Calculated properties

hybrid DFT (HSE06) gives Sr2YFe3O8 (P4/mmm) a highest Fe on-site moment magnitude within atom-centered spheres of 3.89 μB and a highest O on-site moment magnitude within atom-centered spheres of 0.16 μB.
DFT (r2SCAN) predicts that Sr₂SnSi₂ (Cmmm) has an optical reflectivity R at 450 nm of 45 %, an optical reflectivity R at 550 nm of 38 %, an optical reflectivity R at 633 nm of 42 % and an optical reflectivity R at 650 nm of 43 %.
hybrid DFT (HSE06) predicts that Pb2CdO2IBr (Cm) has a calculated smallest valence-to-conduction band separation at the same k-point of 3.20 eV, a calculated band-gap energy (incl. SOC) of 2.69 eV and a calculated lowest direct bandgap including spin-orbit interaction of 2.87 eV.
r²SCAN+rVV10 predicts that TeAt₂ (P1) has a number of electrons in occupied 5s states per Te atom of 1.9, an occupied Te 5s band center relative to the valence band maximum of -11.02 eV, a number of electrons in occupied 5p states per Te atom of 3.9, an occupied Te 5p band center relative to the valence band maximum of -2.84 eV, a number of electrons in occupied 6p states per At atom of 5.0 and an occupied At 6p band center relative to the valence band maximum of -1.76 eV.
DFT (r2SCAN) gives AgAu₃ZnGa (P2₁/m) an electric field gradient Vzz at Ga of 4.09 ×10²¹ V/m², a η of the EFG at Ga of 0.43, an abs(CQ) for Ga of 16.9 MHz and a highest NQR transition frequency for Ga of 8.70 MHz.
DFT (r2SCAN) predicts that TiWSi (Pnma) has an electric field gradient Vzz at Si of -2.47 ×10²¹ V/m² and a η of the EFG at Si of 0.26.
DFT (r2SCAN) gives LaY3Ga4 (P4/mmm) a resistivity–mean free path product along the worst axis of 20.8 ×10⁻¹⁶ Ω m².
DFT (r2SCAN) gives MnNi₅Zn₂ (I4/mmm) an elastic constant C11 of 240 GPa, an elastic constant C12 of 121 GPa, an elastic constant C13 of 158 GPa, an elastic constant C33 of 218 GPa, an elastic constant C44 of 128 GPa and an elastic constant C66 of 106 GPa.